DFT results

1. α-cristobalite SiO2(101) with 4.9 single silanols per nm², band of the bend of OH bonded to Si and Zr (mixed with the Si-O stretch of OH bonded to Si; one mode per cell) at the reacting site after the step Zr-O-H* + Hf(NMe2)4 → Zr-O-Hf(NMe2)3* + HNMe2 (earlier: ZrCl4 binds at O-H and loses Cl as HCl, then H2O replaces the grafted group's Cl with OH, releasing HCl (three times)), 1.6 nm² cell: r2SCAN+rVV10 (remark: not checked against measurements; the product may have lower forms) infrared intensity (per cell, field normal to the surface) 3.8 km/mol